First-principles data

Calculations on a (11-20)-oriented surface of Mo2AlC (R3m) (9.0 Å thick layer) with r2SCAN yield a mean nearest-neighbor separation of 2.212 Å, a slab thickness d between the centres of the outermost atoms of 7.810 Å and a minimum interatomic distance of 1.984 Å. Calculations on Sc2SbAsO8 (P-1) with LAK yield a mixing enthalpy with respect to P21/c ScSbO4 and P21/c ScAsO4 of 7.758 meV per atom. Calculations on aluminum at the chromium position (Al_{Cr}) in CrWN2 (Cm) (1 in every 8 substituted) with PBEsol+DMFT yield a maximum PM-phase persistent d-shell moment of 2.351 μB and a largest equal-time local magnetic moment of any d shell of 2.787 μB. Calculations on Ga substituting for Hg in beta-HgS (F-43m) (1 in 27) with PBEsol yield a substitution energy of -0.91 eV. Calculations on Cs2CaZn2Se3S (Cm) with PBEsol yield an incompressibility of 28 GPa. With PBEsol, we obtain for HfTa2C2 (Immm) a D(E) averaged from about 0.2 eV below to about 0.2 eV above E_F of 0.302 states/eV per atom, a Voigt–Reuss–Hill shear modulus of 145.1 GPa, a VRH Young's modulus of 360.0 GPa, a VRH Poisson's ratio of 0.241, a longitudinal wave velocity of the polycrystalline aggregate of 5.522 km s⁻¹ and a polycrystalline transverse sound velocity of 3.227 km s⁻¹. With r2SCAN, we obtain for a neutral phosphorus-site vacancy (V_{P}) (site 2 of 5) in ordered In0.375Ga0.625P (Amm2) (32-site supercell) a mean radial shift ⟨Δr⟩ of the defect's first neighbours (negative if inward) of -0.126 Å and a largest host-atom relaxation distance of 0.539 Å. Calculations on chlorine at the oxygen position (Cl_{O}) in LaTiO3 (R-3c) (1 in every 18 substituted) with LDA yield a D(E) averaged from about 0.4 eV below to about 0.4 eV above E_F of 0.511 states/eV per atom. Calculations on a (100)-oriented surface of FrGaSSe (P-1) (11.1 Å thick layer) with r2SCAN yield a VBM depth below vacuum of 5.38 eV. Calculations on AgSnSiAs3 (P1) with PBEsol yield a computed bandgap of 0.00 eV. Calculations on Y2OI2 (C2/m) with r²SCAN+D3(BJ) yield a mean bond length at the I site for 3-fold coordination of 3.124 Å. With PET-OMAD-S (machine-learned potential), we obtain for a (010)-oriented surface of LaY5Bi6 (C2/m) (13.4 Å thick layer) a surface formation energy of 0.96 J m⁻².